formula  space group  functional  result
BaSrCaWO6  F-43m  r2SCAN  valence-band separation E_v1 − E_v2 0.00 eV
hexagonal NiCuSi  No. 194  r2SCAN  computed energy gap 0.00 eV
monoclinic La3Au4In7  No. 12  r2SCAN  second-order elastic constant C11 134 GPa; second-order elastic constant C12 46.9 GPa; second-order elastic constant C13 45.9 GPa; second-order elastic constant C22 133 GPa; second-order elastic constant C23 64.6 GPa; second-order elastic constant C33 119 GPa
monoclinic Gd(OH)2Br  No. 11  r²SCAN+rVV10  hole mass along the a-axis 0.62 m₀; hole eff. mass (b direction) 2.4 m₀; out-of-plane hole effective mass (⊥ ab) 12 m₀
orthorhombic Ti3GeO8  No. 21  r²SCAN+SOC  r2SCAN band gap with spin-orbit coupling 2.78 eV
Sr2Pd3GaGe4  P-4m2  r2SCAN  perceptual lightness L* 80; redness (a*) -1; b* coordinate in CIELAB colour space 12; CIELAB chroma C* 12
tetragonal Cu2TaS4  No. 111  r²SCAN+rVV10  volume 21.3 Å³ per atom
triclinic C24H16F4I2N2  No. 2  r²SCAN+rVV10  band-gap shift per unit pressure -44.1 meV/GPa; computed bandgap volume deformation potential α_V 0.52 eV; computed dE_g^dir/d ln V 0.36 eV; bulk modulus 11.8 GPa
tetragonal Mg2Ag9Sn  No. 123  r2SCAN  wavelength of the reflectance dip 470 nm; reflectance at the dip 59 %
Mg3NiGa3  C2/m  r2SCAN  second-order elastic constant C44 28.8 GPa; second-order elastic constant C55 37.8 GPa; second-order elastic constant C66 24.2 GPa; second-order elastic constant C15 2.5 GPa; second-order elastic constant C25 4.6 GPa; second-order elastic constant C35 1.1 GPa
cubic NaCaTlSn  No. 216  r2SCAN  computed smallest direct band-gap energy E_g,dir 0.41 eV; computed E_g (with SOC) 0.00 eV
orthorhombic CaMgSnO4  No. 74  r2SCAN  modulus of rigidity 40.9 GPa; Young's modulus 111 GPa; Poisson coefficient 0.36; calculated density 4.48 g/cm^3; bulk modulus 129 GPa; universal anisotropy index A^U 2.1
trigonal CdIBr  No. 156  r2SCAN  electronic band gap at the r2SCAN level without SOC 2.73 eV
triclinic Ni6Pt5  No. 1  r2SCAN  net spin moment 0.63 μB/atom
orthorhombic Cs3KSe4  No. 71  r²SCAN+rVV10  effective mass of electrons 0.52 m₀
orthorhombic RbCuPuS3  No. 63  r²SCAN+rVV10  m*_DOS (electrons) 6.5 m₀; N_c at 300 K 4.2e+20 per cm³; CB1–CB2 separation within the CBM spin channel 0.00 eV; separation between the spin-up and spin-down conduction band minima 1.31 eV; effective hole mass 2.4 m₀; effective hole mass for density of states calculations 2.4 m₀
cubic Co2AuTe4  No. 227  r2SCAN  imaginary part of the dielectric constant due to interband transitions at 3 eV 12; imaginary part of the dielectric constant due to interband transitions at 5 eV 7.3
triclinic C9H10ClNO3S  No. 2  r²SCAN+rVV10  main component V_zz of the EFG tensor at N -8.38 ×10²¹ V/m²; EFG asymmetry parameter η at the N site 0.39; size of the N NMR quadrupolar coupling C_Q 4.14 MHz; highest NQR transition frequency for N 3.51 MHz; main component V_zz of the EFG tensor at S 6.73 ×10²¹ V/m²; EFG asymmetry parameter η at the S site 0.29
monoclinic Co2V2O7  No. 12  HSE06  maximum magnitude of the atomic-sphere moment μ(Co) 2.61 Bohr magnetons
tetragonal Zr4GaSi  No. 124  r2SCAN  main component V_zz of the EFG tensor at Zr 6.91 ×10²¹ V/m²; EFG asymmetry parameter η at the Zr site 0.14; size of the Zr NMR quadrupolar coupling C_Q 29.4 MHz; highest NQR transition frequency for Zr 8.79 MHz; main component V_zz of the EFG tensor at Ga 6.73 ×10²¹ V/m²; EFG asymmetry parameter η at the Ga site 0.00
orthorhombic Fe5Co3  No. 65  r2SCAN  volume-specific absorption cross-section σ_abs/V of a small sphere in H₂O (400–700 nm) 13 μm²/μm³; volume-specific absorption cross-section σ_abs/V of a small sphere in H₂O (700–1350 nm) 5.6 μm²/μm³
Rb2TlUCl8  P2/m  r²SCAN+U  spin splitting between the valence band edges 0.00 eV; absolute difference between majority- and minority-spin CBM energies 0.46 eV
tetragonal YZnPO  No. 129  r2SCAN  modulus of rigidity 39.8 GPa; Young's modulus 104 GPa; Poisson coefficient 0.30; calculated density 5.12 g/cm^3; bulk modulus 86.2 GPa; universal anisotropy index A^U 1.9
cubic Mn2Rh2O7  No. 227  r²SCAN+U  imaginary part of the dielectric constant due to interband transitions at 3 eV 1.3; imaginary part of the dielectric constant due to interband transitions at 5 eV 6.8